According to PBEsol on r2SCAN+rVV10 geometries, perovskite SrZrO3 with 2 substitutional La_Sr and 1 V_Sr in 8 formula units (min-energy config. found, stress = 0, SG Pm, axes apc ≤ bpc ≤ cpc) (remark: not checked against measurements) has a ⟨Z*aa⟩ of La of 3.97 e, an average Z*bb(La) of 4.21 e, a mean lanthanum Born dynamical charge along c of 3.79 e, a ⟨Z*aa⟩ of Sr of 2.48 e, an average Z*bb(Sr) of 2.43 e and a mean strontium Born dynamical charge along c of 2.63 e.